Task: estimate the MS1 result for Ni<sub>2</sub>Ca<sub>2</sub>OF<sub>11</sub> (P1) (far configuration).
Answer: net spin moment of the cell 2 μB and largest spin moment on one atom 0.780 μB

Q: What does HSE06 hybrid DFT give for a (110)-oriented surface of Sn<sub>4</sub>MnTe<sub>5</sub> (I4) (t<sub>film</sub> = 13.8 Å) (remark: not the ground state)?
A: The net moment is 0.50 μB per atom.

Q: What does HSE06+BSE give for BeS (P-3m1)?
A: The refractive index at 589 nm with excitons is 2.334.

Task: estimate the DFT (PBEsol) result for CdNaRbSe<sub>2</sub> (Cccm).
Answer: mean electron mass 0.19 electron masses